Formula & Symmetry & Case & Theory & Remark & γ$_{surf}$ [J/m^2] \\
\hline
rubidium lutetium selenide (RbLuSe$_{2}$) & R$\bar{3}$m & (11$\bar{2}$0)-oriented surface, t$_{film}$ = 8.3 Å & PBE+D3(BJ) & doubtful: the cell isn't fully relaxed & 0.7 \\
α-tin monosulfide & - & (0 1 0)-oriented surface, t$_{film}$ = 10.1 Å & PBEsol & doubtful: this method may have relaxed the cell to another structure than the given one & 0.5 \\